With DFT-PBE, we obtain for ZrNbN2 (P4/mmm) a bulk modulus B of 276 GPa.